{"compound": "Au2PdBa", "space_group": "R-3m", "method": "HSE06", "volume [Å³ per atom]": 26}
{"compound": "Ca2SeTe", "space_group": "P4/mmm", "method": "LAK", "volume [Å³ per atom]": 30}